{"compound": "tristrontium tungstate", "space_group": "C2/m", "system": "+1% biaxial strain in the (010) plane", "method": "DFT (PBEsol)", "mh* (harmonic average over directions) [m₀]": 2.361, "elastic strain energy [meV/atom]": 1.764, "average in-plane stress (tensile positive) [GPa]": 2.078}
{"compound": "BiGaPt₂Zr₂", "space_group": "I4̄2d", "method": "r²SCAN+D3(BJ)-ATM", "mh* (harmonic average over directions) [m₀]": 0.456}
{"compound": "dipotassium peroxide", "space_group": "Cmce", "system": "+1.5% uniaxial strain along [100]", "method": "DFT (PBEsol)", "mh* (harmonic average over directions) [m₀]": 3.792, "elastic strain energy [meV/atom]": 0.631, "tension-positive uniaxial stress [GPa]": 0.830}
{"compound": "C₁₆H₁₀ZnN₄O₂", "space_group": "P1̄", "system": "+1.2% uniaxial strain along [100]", "method": "GAM", "remark": "doubtful", "mh* (harmonic average over directions) [m₀]": 4.906}
{"compound": "ordered In₀.₄Ga₀.₆P", "space_group": "Imm2", "method": "r²SCAN+D4", "mh* (harmonic average over directions) [m₀]": 0.249}
{"compound": "Ge₂N₂O", "space_group": "Imm2", "system": "+1% biaxial strain in the (100) plane", "method": "PBEsol+D3(BJ)", "mh* (harmonic average over directions) [m₀]": 1.329}
{"compound": "GaZnAgS₃", "space_group": "Cm", "system": "+1% biaxial strain in the (001) plane", "method": "HSE06 hybrid DFT", "remark": "doubtful", "mh* (harmonic average over directions) [m₀]": 1.133}
{"compound": "actinium sesquioxide", "space_group": "P3̄m1", "method": "r2SCAN meta-GGA", "remark": "doubtful", "mh* (harmonic average over directions) [m₀]": 1.427}
{"compound": "ordered Zr₃Mo₀.₅W₀.₅N₆", "space_group": "Cm", "system": "+1.5% uniaxial strain along [010], other dimensions held", "method": "DFT (PBEsol)", "remark": "doubtful", "mh* (harmonic average over directions) [m₀]": 1.541}
{"compound": "C14H14Cl2N2OZn", "space_group": "P-1", "system": "at 3 GPa", "method": "r²SCAN+D3(BJ)", "remark": "doubtful", "mh* (harmonic average over directions) [m₀]": 1.884}
{"compound": "AtBr2Cl", "space_group": "Cmc21", "method": "optB86b-vdW", "mh* (harmonic average over directions) [m₀]": 1.444}
{"compound": "Zn₂Pb₃S₅", "space_group": "I4̄m2", "method": "LAK", "mh* (harmonic average over directions) [m₀]": 0.788}
{"compound": "Ga₂Sr₂O₅", "space_group": "Immm", "method": "r2SCAN meta-GGA", "remark": "doubtful", "mh* (harmonic average over directions) [m₀]": 1.931}
{"compound": "Al₄Y₃GdO₁₂", "space_group": "Pm", "system": "on the lattice of GdY3Sc4O12", "method": "HSE06 hybrid DFT", "mh* (harmonic average over directions) [m₀]": 1.077, "largest on-site spin moment [μ_B]": 6.957}
{"compound": "ordered W₀.₇₅Mo₀.₂₅S₂", "space_group": "Imm2", "system": "-3% biaxial strain in the (010) plane, other dimensions held", "method": "r²SCAN+D3(BJ)", "mh* (harmonic average over directions) [m₀]": 0.774, "elastic strain energy [meV/atom]": 33.95, "average in-plane stress (tensile positive) [GPa]": -10.56}
{"compound": "ordered MgMnS₁.₅Se₀.₅", "space_group": "Cm", "system": "+2% uniaxial strain along [001]", "method": "r2SCAN meta-GGA", "mh* (harmonic average over directions) [m₀]": 0.980, "largest on-site spin moment [μ_B]": 4.359, "elastic strain energy [meV/atom]": 1.825, "tension-positive uniaxial stress [GPa]": 1.333}